First-principles data

Q: What does r²SCAN give for a Ba_Al center in AlAs?
A: The net atomic charge of Ba from Bader analysis, defect charge state +1 is 1.27 e, the net atomic charge of Ba from Bader analysis, defect charge state 0 is 1.25 e and the net atomic charge of Ba from Bader analysis, defect charge state -1 is 1.23 e.